Calculations on the recoil ejection of MoF3S from the surface of fluorine-modified monolayer MoS₂ with 2.9 F per nm² (recoil group: whole MoF₃S, direction: outward normal, surface attachment: 1 Mo-S bond, depth of group's Mo below highest atom: 1.57 Å, cell: 1.40 nm², temperature: 0 K) with r²SCAN molecular dynamics (remark: not checked against measurements) yield an estimated final outward KE of escaped MoF₃S following a recoil of 2.295 eV of 0.09 eV, an estimated final outward KE of escaped MoF₃S following a recoil of 2.387 eV of 0.23 eV and an estimated final outward KE of escaped MoF₃S following a recoil of 3.127 eV of 0.92 eV.